Crystal, System, Method, Remark, Change in specific resistance relative to the clean grain boundary [fΩ m²], RA product [fΩ m²], Mean electron reflection probability [%], Conductance per area from the Landauer formula [×10¹⁵ S/m²]
Ag solute at the Σ19(116)[1-10] symmetric tilt GB in bcc Mo, "occupying Mo lattice sites, 3.27 solutes per nm²", PBEsol + Landauer transport, the same calculation in r2SCAN missed its lab check on pure metals' clean boundaries; may not be converged, 0.106, 0.926, 54.1, 0.5847
Cl-doped Σ5 (210)[001] symmetric tilt grain boundary in bcc W, "occupying W lattice sites, 1.11 solutes per nm²", LAK + Landauer transport, the same calculation in r2SCAN missed its lab check on pure metals' clean boundaries; may not be converged, 0.050, 1.65, 55.2, 0.3350
Mg at the symmetric Σ9 (221)[1-10] tilt GB in Ir (fcc), "occupying Ir lattice sites, 4.51 solutes per nm²", LAK + Landauer transport, the same calculation in r2SCAN missed its lab check on pure metals' clean boundaries; may not be converged, 0.346, 1.02, 66.3, 0.6493
Al impurity at the Σ19 (331)/[1-10] symmetric tilt boundary of fcc Cu, "occupying Cu lattice sites, 0.9 solutes per nm²", r2SCAN + Landauer transport, this method missed its lab check on pure metals' clean boundaries; may not be converged, 0.012, 0.266, 23.5, 0.8842
Co_Al at the Σ5(210)[001] STGB in RuAl (CsCl structure), solute coverage 2.51 atoms/nm², r2SCAN + Landauer transport, this method missed its lab check on pure metals' clean boundaries; the functionals differ widely on the added resistance; what a magnetic solute adds depends strongly on the functional; the functionals differ on the solute's moment; may not be converged, 0.24, 2.05, 73.3, 0.3574